DFT results

Compound  Space group  Theory  Average DOS within approximately ±0.2 eV of the Fermi level [states/eV per atom]  Spin polarization around the Fermi energy [%]  Maximum site-projected spin moment [μ_B]
Pu2SOH2  P-4m2  LDA+U  0.069  17.99  4.325
intermetallic FeCoPd5  R3m  r2SCAN meta-GGA  0.816  -62.58  3.247